Computed values

[SevenNet-0 (machine-learned potential)] CaTlInPbBr6 in R3: volume per atom = 37.8 Å^3/atom
[DFT-LDA] (11-20)-oriented SrBi2O6 surface in P-31m, 11.2 Å thin film: E_vac − E_VBM = 7.22 eV
[DFT-LDA] ZrCu2Ga in Fm-3m, (110) surface, 4.3 Å film (remark: doubtful: it includes the strain energy of another functional's geometry): E_surf = 1.85 J/m^2
[TPSS] TaWS2Se2 in P3m1, Mo substituting for W, 1 in 4 (remark: doubtful: it includes the strain energy of another functional's geometry): substitution energy = -0.33 eV
[DFT (r2SCAN)] Pb4Cd2Se5Te in P-3m1, (10-10) surface, 3.7 Å film: E_surf = 0.39 J/m^2
[DFT (r2SCAN)] Pt2AuZn7 in P3m1: volume per atom = 16.3 Å^3/atom
[HISS] Sr5Bi3 in P63/mcm, Eu_Sr defect (14-fold site), 1 of 20 replaced (remark: doubtful): net spin magnetic moment per cell = 7 μ_B
[DFT (r2SCAN)] BaLiCdGa2 in C2: N(E) within ~0.4 eV of EF = 0.546 states/eV per atom
[r2SCAN+SOC] EuHg3 in P63/mmc (remark: not the ground state): net spin moment = 1.78 μB per atom
[DFT (r2SCAN)] (001)-oriented NbNiB2 surface in Pnma, 12.2 Å thin film: work function = 4.71 eV
[DFT (r2SCAN)] (100)-oriented YAu2Ga2 surface in P4/nmm, 10.6 Å thin film: E_surf = 1.14 J/m^2
[DFT (PBEsol)] CaHSBr in P63mc, Cl_Br defect, 1 of 18 replaced: calculated widest band gap in the vicinity of the Fermi level = 4.030 eV, calculated E_LUMO − E_HOMO = 4.030 eV
[DFT (r2SCAN)] AgSnSiSe4 in C2: N(E) within ~0.4 eV of EF = 0.360 states/eV per atom
[DFT (PBEsol)] (110)-oriented Y4ScAg5 surface in P4/mmm, 7.4 Å thin film: work function = 3.35 eV
[hybrid DFT (HSE06)] MgHg3Zn2Te6 in P3m1, In substituting for Hg (site 1 of 3), 1 in 9: calculated widest band gap in the vicinity of the Fermi level = 0.602 eV, calculated E_LUMO − E_HOMO = 0.000 eV
[MACE-MPA-0 (machine-learned potential)] Rh2PtNi in P4/mmm, Fe_Pt defect, 1 of 8 replaced: substitution energy = -0.04 eV
[DFT (PBEsol)] Mg6AuZn in I4/mmm: elastic modulus C33 = 46.64 GPa, elastic modulus C44 = 33.82 GPa, ν_VRH = 0.347, polycrystalline longitudinal sound velocity = 4.038 km/s, aggregate shear-wave velocity VS = 1.954 km/s, θD from the mean sound velocity = 241.6 K
[r2SCAN+rVV10] Tl3ClBr2 in Immm: volume per atom = 34.7 Å^3/atom
[vdW-DF-cx] CuBiO3 in Pnma, (100) surface, 6.6 Å film: work function = 5.63 eV
[HISS] MoP2 (molybdenum diphosphide) in Cmc21: N(E) within ~0.2 eV of EF = 0.108 states/eV per atom
[DFT (r2SCAN)] (001)-oriented SrPd4Bi2 surface in P42/mnm, 10.9 Å thin film: E_surf = 0.96 J/m^2
[DFT (r2SCAN)] TiTaNb in I4mm, (100) surface, 6.5 Å film (remark: doubtful: the cells may differ in a second way, such as a distortion that only some of them made, so their differences needn't come from the stated change): average nearest-neighbor distance = 2.757 Å, separation of the film's two opposite outermost atomic planes = 4.810 Å, minimum atomic pair distance r_min = 2.721 Å
[DFT (r2SCAN)] Sc2SbTe in R3m, neutral V_Te defect, 28-atom supercell: N(E) within ~0.4 eV of EF = 0.642 states/eV per atom
[r2SCAN+SOC] wurtzite GaAs in P63mc: calculated widest band gap in the vicinity of the Fermi level = 0.859 eV, calculated E_LUMO − E_HOMO = 0.859 eV [lab value: GaAs (zincblende, F-43m): band gap = 1.42 eV (298 K)]
[rev-vdW-DF2] Ti2Pt in I4/mmm (remark: doubtful: it includes the strain energy of another functional's geometry): E_form = -0.73 eV per atom
[r2SCAN+rVV10] (110)-oriented Ti2TaFe surface in P4/mmm, 6.3 Å thin film: N(E) within ~0.2 eV of EF = 0.809 states/eV per atom
[rVV10] Cu2MoCl6 in R3, 2D sheet, 1 ML: cleaving energy = 0.32 J/m^2
[hybrid DFT (HSE06)] CoGeO3 in C2/c, neutral Ge-on-Co antisite (site 2 of 2), 40-atom cell: calculated widest band gap in the vicinity of the Fermi level = 2.678 eV, calculated E_LUMO − E_HOMO = 2.678 eV, net spin magnetic moment per cell = 21 μ_B, largest atomic spin magnetic moment = 2.705 μ_B
[DFT (r2SCAN)] HfTiCu3 in P4/nmm, Zr_Hf defect, 1 of 8 replaced: N(E) within ~0.4 eV of EF = 0.458 states/eV per atom
[DFT (PBEsol)] (001)-oriented AuSnSb surface in Pbca, 6.6 Å thin film: N(E) within ~0.2 eV of EF = 0.362 states/eV per atom
[DFT (PBEsol)] Ca5Mg in P-62m, neutral V_Mg defect, 36-atom supercell: N(E) within ~0.4 eV of EF = 1.182 states/eV per atom
[PET-OMAD-S (machine-learned potential)] (11-20)-oriented CsYCdBr6 surface in P312, 10.7 Å thin film: E_surf = 0.16 J/m^2